compound	case	theory	remark	binding energy E<sub>b</sub> of the oxygen 1s level with respect to the vacuum level of the surface without adsorbates (calibrated to one measured line) [eV]	O 1s core-level shift with respect to the substrate line [eV]
hydroxylated m-HfO<sub>2</sub>(-111) surface with terminal OH, bridging OH and H<sub>2</sub>O coverages of 2.3, 2.3 and 2.3 nm⁻²	O atom (in C5HF6O2; bonded to C, and to Hf of the surface) of reacted hexafluoroacetylacetone (enol) (split into C5HF6O2 (on Hf) and H (on O)), at a coverage of 0.76/nm²	PBEsol ΔSCF on r2SCAN+rVV10 geometries	its lab check passed, but had no case like this; other products may be lower	537.00	2.11
pristine monoclinic ZrO<sub>2</sub>(-111)	surface O atom (bonded to 2 Zr, and to C of the adsorbate; 0.1 Å above the adsorbate-free surface's top heavy atom) beside intact adsorbed CO2, at a coverage of 0.75/nm²	HSE06 ΔSCF on r2SCAN+rVV10 geometries	its lab check passed, but had no case like this	536.87	1.69
non-crystalline SiO<sub>2</sub> carrying 4.1 OH per nm² of surface	O atom (in C2H7O3Si; bonded to H and Si; donating an H bond to O) of the adsorbed product of the step O-Si(OMe)3* + H2O → O-Si(OH)(OMe)2* + MeOH (earlier: Si(OMe)4 binds at O-H and loses OMe as MeOH), at a coverage of 0.69/nm²	HSE06 ΔSCF on r2SCAN+rVV10 geometries	its lab check passed, but had no case like this; one small patch, and a learned potential made the glass; the surface is metastable, as it has a lower form; the product may have lower forms	537.98	-0.19